Simulation summary

When Cu3MgSi4O12 (P2/m) is calculated with r2SCAN+U, the calculated density is 3.71 g/cc and the energy above the convex hull of competing phases is 41 meV per atom.

We ran r2SCAN+rVV10 on AgSiTe2 (P21/c) (no spin) and found that its calculated density is 5.49 g/cc and its cohesive energy (E_coh) is 3.33 eV atom⁻¹.

We ran DFT-r2SCAN on Al4GeC2 (Pnma) and found that its calculated density is 3.25 g/cc, its energy above the convex hull of competing phases is 170 meV per atom and its cohesive energy (E_coh) is 4.76 eV atom⁻¹.

When ZrTiMn2Ge2 (P-62m) is calculated with DFT-r2SCAN, the calculated density is 6.72 g/cc, the energy above the convex hull of competing phases is 7 meV per atom, the cohesive energy (E_coh) is 4.74 eV atom⁻¹ and the DOS at EF is 0.39 per eV per atom.

When BiZn2RhO5 (Cm) is calculated with r2SCAN+rVV10, the calculated density is 8.05 g/cc, the energy above the convex hull of competing phases is 40 meV per atom and the cohesive energy (E_coh) is 4.23 eV atom⁻¹.

When Hf3V7CrAl (P3m1) is calculated with DFT-r2SCAN, the calculated density is 8.31 g/cc, the energy above the convex hull of competing phases is 105 meV per atom, the cohesive energy (E_coh) is 4.90 eV atom⁻¹ and the DOS at EF is 0.78 per eV per atom.

When AuVCl6 (Cmcm) is calculated with r2SCAN+U+rVV10, the calculated density is 3.81 g/cc, the energy above the convex hull of competing phases is 72 meV per atom and the DOS at EF is 0.29 per eV per atom.

We ran DFT-PBEsol on MgCoC (P4/nmm) and found that its calculated density is 4.37 g/cc and its DOS at EF is 0.29 per eV per atom.